MoRh2Pt [Cmmm]
functional: SevenNet-0 (machine-learned potential)
highest Gamma-point phonon wavenumber of the calculated cell: 188.4 1/cm

ScIn3N4 [P-43m]
functional: GGA-PBEsol
highest Gamma-point phonon wavenumber of the calculated cell: 609.1 1/cm
mixing energy relative to InN and ScN in the F-43m structure: 9.439 meV atom⁻¹

YScO3 [R3c]
functional: r²SCAN
highest Gamma-point phonon wavenumber of the calculated cell: 649.1 1/cm

Y4FeRuNi2 [I4/mmm]
functional: HSE
remark: doubtful: the cells may be in different spin or electronic states, so their differences needn't come from the stated change
highest Gamma-point phonon wavenumber of the calculated cell: 219.0 1/cm
mixing energy relative to Y2RuNi and Y2FeNi in the P4/mmm structure: 138.0 meV atom⁻¹

MgZn3Se3Te [Cm]
functional: HSE
highest Gamma-point phonon wavenumber of the calculated cell: 300.7 1/cm
mixing energy relative to Zn4Se3Te and Mg4Se3Te in the Cm structure: 8.184 meV atom⁻¹

HgF2 [Fm-3m]
functional: r²SCAN
highest Gamma-point phonon wavenumber of the calculated cell: 245.3 1/cm

BaCaTiSnO6 [F-43m]
functional: r²SCAN
highest Gamma-point phonon wavenumber of the calculated cell: 816.2 1/cm

CaAg2La [Immm]
functional: PET-OMAD-S (machine-learned potential)
highest Gamma-point phonon wavenumber of the calculated cell: 161.3 1/cm

RbK3SeSO6 [P3m1]
functional: r²SCAN
highest Gamma-point phonon wavenumber of the calculated cell: 962.7 1/cm

LiZnP [Cmc21]
functional: GGA-PBEsol
highest Gamma-point phonon wavenumber of the calculated cell: 359.8 1/cm

RbCdSbBr6 [P312]
functional: r²SCAN
highest Gamma-point phonon wavenumber of the calculated cell: 175.0 1/cm

Bi2O2S [Pnnm], at 16 GPa
functional: GGA-PBEsol
highest Gamma-point phonon wavenumber of the calculated cell: 584.6 1/cm

PbZrO3 [R-3]
functional: r²SCAN
highest Gamma-point phonon wavenumber of the calculated cell: 654.0 1/cm

La3FeO [Pm-3m]
functional: SevenNet-l3i5 (machine-learned potential)
highest Gamma-point phonon wavenumber of the calculated cell: 329.0 1/cm

Cs2KLaI6 [Fm-3m]
functional: SG4
highest Gamma-point phonon wavenumber of the calculated cell: 144.6 1/cm

La6Tl3In [Pmm2]
functional: PET-OMAD-S (machine-learned potential)
highest Gamma-point phonon wavenumber of the calculated cell: 131.6 1/cm
mixing energy relative to La3In2 and La3Tl2 in the Immm structure: -0.929 meV atom⁻¹